Calculated properties

DFT-PBEsol run on W6PtGa (space group Pm-3) (remark: doubtful) finished: density of electronic states g(E) within roughly 0.2 eV on either side of the Fermi level = 0.459 states/eV per atom